Computed values

cubic Ga<sub>4</sub>Co<sub>4</sub>Ca<sub>3</sub> (space group I-43m) / DFT-r2SCAN / elongation of the Wulff shape: 1 / flatness of the equilibrium crystal habit: 1 / ⟨γ⟩_Wulff: 1.30 J m⁻² / formation energy of a 5 nm nanoparticle: -0.107 eV atom⁻¹ / equilibrium crystal shape (ECS) sphericity Ψ: 0.99 / proportion of the equilibrium crystal habit covered by {100} faces: 0.0 %
Y2AuSn (space group Amm2) / RPA on RPBE's orbitals, for r2SCAN's lowest face / γ<sub>RPA</sub>: 1.06 J m⁻²